Simulation summary

Calculations on an O atom (bonded to 4 Zn; 2.70 Å from the defect) at an O vacancy holding one H (charge +1; as H on metal; the missing O was bonded to 1 Ga and 3 Zn; nearest metals Zn at 1.7 Å, Zn at 2.3 Å, Zn at 2.5 Å, Zn at 2.6 Å and Ga at 3.3 Å) in amorphous Ga-Zn-O with Ga:Zn = 1:2 with DFT (r2SCAN) (remark: not checked against measurements; a learned potential made the glass; includes a lasting rearrangement of the glass; without the cell's charged background, about 0.2 eV higher per unit of positive charge; with the core hole its sign may differ) yield an initial-state O 1s binding-energy shift (relative to its element's mean in the defect-free film) of -0.21 eV and an initial-state O 1s binding-energy shift (relative to the same atom without the defect) of 0.14 eV.
Calculations on an O atom (bonded to 2 Ga and 1 Zn; 3.70 Å from the defect) at interstitial H (charge -1; as a hydroxyl; nearest metals Ga at 2.4 Å, Zn at 2.5 Å, Zn at 2.5 Å, Ga at 2.6 Å and Ga at 2.7 Å) in amorphous Ga-Zn-O with Ga:Zn = 5:1 with DFT (r2SCAN) (remark: not checked against measurements; a learned potential made the glass; metals trap two of the electrons; includes a lasting rearrangement of the glass; without the cell's charged background, about 0.2 eV higher per unit of positive charge; with the core hole its sign may differ) yield an initial-state O 1s binding-energy shift (relative to its element's mean in the defect-free film) of 0.20 eV and an initial-state O 1s binding-energy shift (relative to the same atom without the defect) of 0.05 eV.
With DFT (r2SCAN), we obtain for an O atom (bonded to 2 In and 1 Ga; 3.66 Å from the defect) at an O vacancy (charge +2; the missing O was bonded to 1 In and 3 Ga; nearest metals Ga at 2.2 Å, Ga at 2.3 Å, Ga at 2.3 Å, In at 2.7 Å and Ga at 3.0 Å) in amorphous In-Ga oxide (In:Ga = 1:1) (remark: not checked against measurements; a learned potential made the glass; without the cell's charged background, about 0.2 eV higher per unit of positive charge; with the core hole its sign may differ) an initial-state O 1s binding-energy shift (relative to its element's mean in the defect-free film) of 0.13 eV and an initial-state O 1s binding-energy shift (relative to the same atom without the defect) of 0.18 eV.
Calculations on an O atom (bonded to 1 In, 1 Ga and 2 Zn; 3.24 Å from the defect) at an O vacancy (charge 0; the missing O was bonded to 2 In and 1 Zn; nearest metals In at 1.7 Å, In at 2.2 Å, Zn at 2.4 Å, In at 3.0 Å and In at 3.1 Å) in amorphous multicomponent oxide with In, Ga and Zn cations in a mole ratio of 2:1:3 with DFT (r2SCAN) (remark: not checked against measurements; a learned potential made the glass; with the core hole its sign may differ) yield an initial-state O 1s binding-energy shift (relative to its element's mean in the defect-free film) of 0.45 eV and an initial-state O 1s binding-energy shift (relative to the same atom without the defect) of 0.03 eV.
Calculations on an O atom (bonded to 2 In and 1 Ga; 3.12 Å from the defect) at an O vacancy (charge 0; the missing O was bonded to 1 In and 2 Ga; nearest metals Ga at 1.5 Å, Ga at 1.7 Å, In at 2.2 Å, Ga at 3.5 Å and Ga at 3.6 Å) in amorphous In-Ga-O with In:Ga = 1:5 with DFT (r2SCAN) (remark: not checked against measurements; a learned potential made the glass; with the core hole its sign may differ) yield an initial-state O 1s binding-energy shift (relative to its element's mean in the defect-free film) of -0.93 eV and an initial-state O 1s binding-energy shift (relative to the same atom without the defect) of -0.04 eV.
Calculations on an O atom (neighbours Ga at 1.91 Å (which has 3 O), Ga at 1.98 Å (5 O), Zn at 2.03 Å (4 O), In at 2.29 Å (6 O); 2.97 Å from the defect) at an O vacancy (charge 0; the missing O was bonded to 1 In, 1 Ga and 1 Zn; nearest metals Ga at 1.6 Å, In at 1.6 Å, Zn at 2.0 Å, In at 3.3 Å and Zn at 3.4 Å) in amorphous multicomponent oxide with In, Ga and Zn cations in a mole ratio of 2:1:2 with DFT (r2SCAN) (remark: not checked against measurements; a learned potential made the glass; with the core hole its sign may differ) yield an initial-state O 1s binding-energy shift (relative to its element's mean in the defect-free film) of 0.43 eV and an initial-state O 1s binding-energy shift (relative to the same atom without the defect) of -0.41 eV.
With DFT (r2SCAN), we obtain for an O atom (bonded to 2 Ga and 1 Zn; 3.09 Å from the defect) at an O vacancy (charge +2; the missing O was bonded to 2 Ga and 2 Zn; nearest metals Ga at 2.1 Å, Zn at 2.2 Å, Ga at 2.4 Å, Ga at 3.5 Å and Zn at 3.5 Å) in amorphous Ga-Zn oxide (Ga:Zn = 2:1) (remark: not checked against measurements; a learned potential made the glass; includes a lasting rearrangement of the glass; without the cell's charged background, about 0.2 eV higher per unit of positive charge; with the core hole its sign may differ) an initial-state O 1s binding-energy shift (relative to its element's mean in the defect-free film) of 0.48 eV and an initial-state O 1s binding-energy shift (relative to the same atom without the defect) of 0.06 eV.
Calculations on an O atom (bonded to 1 Ga and 2 Zn; 2.82 Å from the defect) at an O vacancy with one H 2.8 Å away (charge -1; as H on metal; the missing O was bonded to 2 In, 1 Ga and 1 Zn; the metals nearest to the vacant site are In at 1.5 Å, In at 2.1 Å, Zn at 2.2 Å, Ga at 2.2 Å and Ga at 3.4 Å) in amorphous multicomponent oxide with In, Ga and Zn cations in a mole ratio of 3:1:2 with DFT (r2SCAN) (remark: not checked against measurements; a learned potential made the glass; metals trap two of the electrons, and in HSE06 such forms are almost never as stable as charge +1; without the cell's charged background, about 0.2 eV higher per unit of positive charge; with the core hole its sign may differ) yield an initial-state O 1s binding-energy shift (relative to its element's mean in the defect-free film) of -0.05 eV and an initial-state O 1s binding-energy shift (relative to the same atom without the defect) of -0.04 eV.
With DFT (r2SCAN), we obtain for an O atom (bonded to 4 In; 2.99 Å from the defect) at interstitial H (charge -1; as H on metal; nearest metals Zn at 1.8 Å, In at 1.9 Å, In at 2.9 Å, In at 3.3 Å and In at 3.4 Å) in amorphous multicomponent oxide with In, Ga and Zn cations in a mole ratio of 10:1:1 (remark: not checked against measurements; a learned potential made the glass; the structure isn't a minimum in HSE06; usually not the lowest form at this charge; without the cell's charged background, about 0.2 eV higher per unit of positive charge; with the core hole its sign may differ) an initial-state O 1s binding-energy shift (relative to its element's mean in the defect-free film) of -0.01 eV and an initial-state O 1s binding-energy shift (relative to the same atom without the defect) of 0.12 eV.
With DFT (r2SCAN), we obtain for an O atom (bonded to 1 In and 3 Zn; 2.73 Å from the defect) at an O vacancy (charge +2; the missing O was bonded to 2 In and 2 Zn; nearest metals Zn at 2.4 Å, In at 2.5 Å, Zn at 2.7 Å, In at 2.8 Å and Zn at 2.9 Å) in amorphous In-Zn-O with In:Zn = 1:1 (remark: not checked against measurements; a learned potential made the glass; without the cell's charged background, about 0.2 eV higher per unit of positive charge; with the core hole its sign may differ) an initial-state O 1s binding-energy shift (relative to its element's mean in the defect-free film) of 0.38 eV and an initial-state O 1s binding-energy shift (relative to the same atom without the defect) of 0.04 eV.
Calculations on an O atom (bonded to 4 In; 2.85 Å from the defect) at an O vacancy holding one H (charge +1; as H on metal; the missing O was bonded to 3 In and 1 Ga; nearest metals In at 2.0 Å, In at 2.4 Å, Ga at 2.5 Å, In at 2.6 Å and In at 2.8 Å) in amorphous In-Ga oxide (In:Ga = 3:1) with DFT (r2SCAN) (remark: not checked against measurements; a learned potential made the glass; includes a lasting rearrangement of the glass; without the cell's charged background, about 0.2 eV higher per unit of positive charge; with the core hole its sign may differ) yield an initial-state O 1s binding-energy shift (relative to its element's mean in the defect-free film) of -0.08 eV and an initial-state O 1s binding-energy shift (relative to the same atom without the defect) of 0.24 eV.
With DFT (r2SCAN), we obtain for an O atom (bonded to 3 In; 2.88 Å from the defect) at an O vacancy (charge +2; the missing O was bonded to 4 In; nearest metals In at 2.2 Å, In at 2.6 Å, In at 2.7 Å, In at 2.8 Å and In at 3.6 Å) in amorphous In$_{2}$O$_{3}$ (remark: not checked against measurements; a learned potential made the glass; includes a lasting rearrangement of the glass; without the cell's charged background, about 0.2 eV higher per unit of positive charge; with the core hole its sign may differ) an initial-state O 1s binding-energy shift (relative to its element's mean in the defect-free film) of 0.15 eV and an initial-state O 1s binding-energy shift (relative to the same atom without the defect) of -0.07 eV.